First-principles data

We ran r2SCAN+rVV10 on TlHgCl3 (Pnma) and found that its elastic tensor component C11 is 22.5 GPa, its elastic tensor component C12 is 15.1 GPa, its elastic tensor component C13 is 18.9 GPa, its elastic tensor component C22 is 23.8 GPa, its elastic tensor component C23 is 20.7 GPa and its elastic tensor component C33 is 43.5 GPa.

We ran r2SCAN on rhombohedral Ca3Pt7Al2 (R-3m) and found that its elastic tensor component C11 is 236 GPa, its elastic tensor component C12 is 91.3 GPa, its elastic tensor component C13 is 92.1 GPa, its elastic tensor component C33 is 250 GPa, its elastic tensor component C44 is 49.9 GPa and its elastic tensor component C14 is 12.7 GPa.

We ran r2SCAN+rVV10 on monoclinic Cd3Se2S (Cc) and found that its elastic tensor component C46 is -6.9 GPa.

When Zr2TiTe6 (C2/m) is calculated with r2SCAN+rVV10, the elastic tensor component C11 is 36.9 GPa, the elastic tensor component C12 is 17.4 GPa, the elastic tensor component C13 is 15.0 GPa, the elastic tensor component C22 is 77.0 GPa, the elastic tensor component C23 is 11.8 GPa and the elastic tensor component C33 is 69.7 GPa.

We ran r2SCAN on trigonal WNiP8 (P-31c) and found that its elastic tensor component C11 is 306 GPa, its elastic tensor component C12 is 73.1 GPa, its elastic tensor component C13 is 77.2 GPa, its elastic tensor component C33 is 310 GPa, its elastic tensor component C44 is 126 GPa and its elastic tensor component C15 is 33.9 GPa.

When trigonal tristrontium diantimonide (P-3m1) is calculated with r2SCAN+rVV10, the elastic tensor component C11 is 59.0 GPa, the elastic tensor component C12 is 26.6 GPa, the elastic tensor component C13 is 24.8 GPa, the elastic tensor component C33 is 33.0 GPa, the elastic tensor component C44 is 22.9 GPa and the elastic tensor component C14 is -5.0 GPa.

We ran r2SCAN on cubic HfNiPdGa (F-43m) and found that its elastic tensor component C11 is 189 GPa, its elastic tensor component C12 is 161 GPa and its elastic tensor component C44 is 19.1 GPa.

We ran r2SCAN+U on rhombohedral La2CoPdO6 (R-3) and found that its elastic tensor component C15 is -11.6 GPa.

When C11H10O5 (P21) is calculated with r2SCAN+rVV10, the elastic tensor component C11 is 19.1 GPa, the elastic tensor component C12 is 7.9 GPa, the elastic tensor component C13 is 11.2 GPa, the elastic tensor component C22 is 83.8 GPa, the elastic tensor component C23 is 3.7 GPa and the elastic tensor component C33 is 31.4 GPa.

We ran r2SCAN+rVV10 on monoclinic BaMnSe3 (C2/c) and found that its elastic tensor component C11 is 75.1 GPa, its elastic tensor component C12 is 28.9 GPa, its elastic tensor component C13 is 24.0 GPa, its elastic tensor component C22 is 76.3 GPa, its elastic tensor component C23 is 26.9 GPa and its elastic tensor component C33 is 89.7 GPa.

When triclinic C14H16N2S (P-1) is calculated with r2SCAN+rVV10, the elastic tensor component C11 is 13.9 GPa, the elastic tensor component C12 is 4.9 GPa, the elastic tensor component C13 is 9.0 GPa, the elastic tensor component C22 is 19.8 GPa, the elastic tensor component C23 is 8.2 GPa and the elastic tensor component C33 is 14.5 GPa.

When Ti2MoSi6 (C222) is calculated with r2SCAN, the elastic tensor component C11 is 364 GPa, the elastic tensor component C12 is 61.5 GPa, the elastic tensor component C13 is 66.6 GPa, the elastic tensor component C22 is 357 GPa, the elastic tensor component C23 is 62.5 GPa and the elastic tensor component C33 is 457 GPa.

We ran r2SCAN on cubic Pt3Bi2Se2 (I213) and found that its elastic tensor component C11 is 111 GPa, its elastic tensor component C12 is 60.9 GPa and its elastic tensor component C44 is 9.8 GPa.

We ran r2SCAN on orthorhombic sodium tetrahydrogallate (Cmcm) and found that its elastic tensor component C44 is 10.2 GPa, its elastic tensor component C55 is 3.1 GPa and its elastic tensor component C66 is 8.9 GPa.

When triclinic C16H20Br4CdN6O8 (P-1) is calculated with r2SCAN+rVV10, the elastic tensor component C24 is -4.9 GPa, the elastic tensor component C25 is 4.6 GPa, the elastic tensor component C26 is 8.0 GPa, the elastic tensor component C34 is -7.4 GPa, the elastic tensor component C35 is 2.4 GPa and the elastic tensor component C36 is -3.2 GPa.

When monoclinic YScTe3 (P21/m) is calculated with r2SCAN+rVV10, the elastic tensor component C44 is 21.4 GPa, the elastic tensor component C55 is 17.6 GPa, the elastic tensor component C66 is 19.1 GPa, the elastic tensor component C15 is 1.4 GPa, the elastic tensor component C25 is 2.0 GPa and the elastic tensor component C35 is 9.2 GPa.